DFT results

## MoI4 on Mo(110) with 14.3 preadsorbed Zn atoms per nm², 1.12 nm² cell
r2SCAN+rVV10//rev-vdW-DF2 results
remark: the same calculation in rev-vdW-DF2 missed its lab check on clean surfaces
adsorption energy (negative if bound): -3.34 eV